MgPb3S4 (space group R-3m) was studied in PET-OMAD-S (machine-learned potential), where its ΔH_f equals -0.75 eV atom⁻¹.

Pu2Pt2In (space group P4/mbm) was studied in OFR2 (remark: not the ground state; doubtful: it includes the strain energy of another functional's geometry), where its ΔH_f equals -0.86 eV atom⁻¹.

Within HSE06, NH4At (space group P-43m) is found to have a ΔH_f of -0.52 eV atom⁻¹.

ZnHfO3 (space group Pnma) was studied in MACE-MPA-0 (machine-learned potential), where its ΔH_f equals -2.75 eV atom⁻¹.

BaSnO2 (space group Pmmn) was studied in PBEsol, where its ΔH_f equals -2.01 eV atom⁻¹.

Within vdW-DF3-opt1, ordered In0.2Al0.8As0.2P0.2Sb0.6 (space group Cm) (remark: doubtful: it includes the strain energy of another functional's geometry) is found to have a ΔH_f of -0.29 eV atom⁻¹.

Within r2SCAN, SrPdTe (space group P-6m2) is found to have a ΔH_f of -1.30 eV atom⁻¹.

tetragonal perovskite strontium stannate was studied in rSCAN, where its ΔH_f equals -2.55 eV atom⁻¹.

ordered ZrTe0.25S0.25Se1.5 (space group Pm) was studied in LDA (remark: doubtful: it includes the strain energy of another functional's geometry), where its ΔH_f equals -1.30 eV atom⁻¹.

ordered Sr0.5Ca0.5Te2 (space group P4/nbm) was studied in HSE06, where its ΔH_f equals -1.24 eV atom⁻¹.

rubidium hexaiodopalladate (space group I4/m) was studied in SevenNet-0 (machine-learned potential) (remark: doubtful), where its ΔH_f equals -0.92 eV atom⁻¹.

Within PBEsol, KMnSb (space group P4/nmm) (remark: not the ground state) is found to have a ΔH_f of -0.05 eV atom⁻¹.